Pb2HgSn2Te5 (space group P4mm), +2% biaxial strain in the (001) plane by r2SCAN meta-GGA => volume 32.9 A^3/atom